Simulation summary

| Crystal | Space group | System | Method | Remark | Result | observed |
|---|---|---|---|---|---|---|
| Al4InP4Sb | R3m, rhombohedral | - | M06-HF | - | computed band gap 4.88 eV | - |
| In4NP2Sb | P3m1, trigonal | - | PET-OMat-S (machine-learned potential) | - | E_form 0.04 eV/atom | - |
| BeCu2ZrS4 | I-42m | - | B3LYP | - | V/N 19.4 A^3/atom | - |
| YIrInGa4 | P4/mmm | - | SevenNet-l3i5 (machine-learned potential) | without LO-TO splitting | highest-frequency Γ mode without LO–TO splitting 208 cm⁻¹ | - |
| silicon | C2/m, monoclinic | (010) in-plane biaxial strain of +3.6%, no out-of-plane cell relaxation | GFN1-xTB (tight binding) | - | min. optical phonon freq. at Γ (imag. as negative) 98.37 cm⁻¹ | - |
| TiSHBr | R3m, rhombohedral | with the lattice vectors of TiSHCl | DSH | - | computed E_g (direct) 2.565 eV; median optical transition energy 5.546 eV | - |
| Cd3MgS3Se | Fmm2, orthorhombic | - | GGA-PBEsol | - | density of states within about 0.4 eV of the Fermi energy 0.157 states/eV per atom; energy per atom referenced to the Pmmm atomic arrangement -3.248 meV per atom | - |
| FeSi2 | Fm-3m | +4.5% shear strain between [110] and [001] | r²SCAN-L | - | density of states within about 0.2 eV of the Fermi energy 0.861 states/eV per atom; mean magnitude of the group velocity on the Fermi surface 4.001 10⁵ m/s; strain energy per atom 3.046 meV per atom; shear stress τ 1.696 GPa | - |
| Al2PAs | Pmn21, orthorhombic | uniaxial [010] strain of +2.4%, laterally clamped | OFR2 | - | harmonic average of the effective mass of holes over crystal directions 0.386 m_e | - |
| uranium nitride bromide | P4/nmm, tetragonal | - | rVV10 | doubtful | density of states within about 0.2 eV of the Fermi energy 1.185 states/eV per atom; spin polarization ratio near the Fermi energy 100 % | - |
| Al4GaNAs4 | Imm2, orthorhombic | - | r²SCAN | - | lattice parameter a 3.868 angstrom; lattice parameter b 19.39 angstrom; length of lattice vector c 5.334 angstrom; ρ 4.079 g/cm3; mean NN distance 2.241 angstrom | - |
| C6H4ClP3 | P-1, triclinic | - | rVV10 | - | V/N 14.2 A^3/atom | - |
| BTl3Al3Sb7 | R3m, rhombohedral | - | SevenNet-l3i5 (machine-learned potential) | - | Hill shear modulus 9.44 GPa; Hill-averaged Young's modulus 26.31 GPa; C11 49.37 GPa; C12 32.39 GPa; C13 36.00 GPa; C33 71.34 GPa | - |
| CBr3F3Ge | C2/m, monoclinic | 4 GPa | r²SCAN+D3(BJ) | - | V/N 19.4 A^3/atom | - |
| GeAs2Te4 | R3m | R3m order with 30% unlike pairs | r²SCAN+rVV10 | - | ρ 6.238 g/cm3; mean NN distance 2.859 angstrom; lattice parameter a 4.088 angstrom; length of lattice vector c 80.88 angstrom | GeAs2Te4 (trigonal, R-3m): density 6.26 g/cm³ (X-ray density) |
| SnMoS3Se | C2/m | - | LDA | doubtful: it includes the strain energy of another functional's geometry | E_form -0.48 eV/atom | - |